Li2ThCl6 [P312] was studied in time-dependent LDA, where its main EELS peak energy (TDDFT) equals 23.1 eV.
Within time-dependent r²SCAN, LiAgGa2S4 (lithium silver gallium sulfide) [#82] is found to have a main EELS peak energy (TDDFT) of 17.8 eV.
MnOs [Pm-3m] was studied in time-dependent r²SCAN, where its main EELS peak energy (TDDFT) equals 28.5 eV.
CsCl-type CoBe was studied in time-dependent LDA, where its main EELS peak energy (TDDFT) equals 25.1 eV.
Cs2SeCl6 [Fm-3m] was studied in time-dependent LDA, where its main EELS peak energy (TDDFT) equals 22.9 eV.
Within time-dependent LDA, lithium aluminum disulfide [#26] is found to have a main EELS peak energy (TDDFT) of 17.7 eV.
Within time-dependent LDA, CsCl-type OsAl is found to have a main EELS peak energy (TDDFT) of 24.0 eV.
Be1 H2 S2 [#43] was studied in time-dependent LDA, where its main EELS peak energy (TDDFT) equals 20.2 eV.
Within time-dependent LDA, Rb2NaAlCl6 (rubidium sodium aluminum chloride) [#225] is found to have a main EELS peak energy (TDDFT) of 22.1 eV.
Within time-dependent r²SCAN, RhIr8Pt [P4/m] is found to have a main EELS peak energy (TDDFT) of 34.0 eV.
Within time-dependent LDA, PtB [P-3m1] is found to have a main EELS peak energy (TDDFT) of 29.7 eV.
Within time-dependent r²SCAN, the Tc-Ir-Pt-Be compound TcIr3PtBe3 [#139] is found to have a main EELS peak energy (TDDFT) of 28.2 eV.